Calculations on the reaction H(surface) + HF(g) → F(surface) + H2(g) on partially F-substituted Si(111):H (one H per top Si atom, 7.8 H nm⁻² exchanged for F) (1.15 nm² surface cell) with HSE06//r²SCAN+rVV10 (remark: r2SCAN+rVV10 missed its lab check on metals) yield a mean reaction energy (from zero up to this coverage) of -0.77 eV and a mean reaction energy (from 5.2 per nm² up to this coverage) of -0.72 eV.

Calculations on the reaction 1/2 Cl2(g) → Cl(surface) on Cl-covered Cu(111) at a coverage of 1.5 Cl atoms/nm², starting from the clean surface (0.66 nm² surface cell) with r²SCAN+rVV10 (remark: this method missed its lab check) yield a mean reaction energy (from zero up to this coverage) of -2.30 eV.

Calculations on the reaction HBr(g) → HBr(surface, split or whole) on initially adsorbate-free monoclinic HfO2(-111) after uptake of 6.9 HBr per nm² (1.31 nm² surface cell) with RPBE//r²SCAN+rVV10 (remark: not checked against measurements; a rebuilt layer, which a real surface needn't reach) yield a mean reaction energy (from zero up to this coverage) of -0.59 eV and a mean reaction energy (from 5.3 per nm² up to this coverage) of -0.08 eV.